DFT results

Within PET-OMat-S (machine-learned potential), a neutral S monovacancy (site 1 of 5) in trigonal CdS5SeZn5 in No. 156 (36-atom cell, from the pure elements) is found to have an E_f of 3.55 eV.